{"formula": "B2 RhFe", "sg": "Pm-3m", "xc": "DFT (LDA)", "compression modulus [GPa]": 205}
{"formula": "Sn3Y", "sg": "#139", "xc": "DFT (r2SCAN)", "compression modulus [GPa]": 59}
{"formula": "BiNa2Rb", "sg": "#59", "xc": "SG4", "compression modulus [GPa]": 11}
{"formula": "HgZnS2", "sg": "P63mc", "xc": "DFT (LDA)", "compression modulus [GPa]": 73}
{"formula": "TaCrSr2O6", "sg": "#127", "xc": "PET-OMat-S (machine-learned potential)", "remark": "not the ground state", "compression modulus [GPa]": 148}
{"formula": "Ni3CoTaZr", "sg": "#9", "xc": "EAM (force field)", "compression modulus [GPa]": 162}
{"formula": "Al3AuTi4", "sg": "#123", "xc": "DFT-PBEsol", "compression modulus [GPa]": 128}
{"formula": "Li7Nb", "sg": "#225", "xc": "PET-OMat-S (machine-learned potential)", "remark": "doubtful: the cell is unstable against strain in DFT", "compression modulus [GPa]": 23}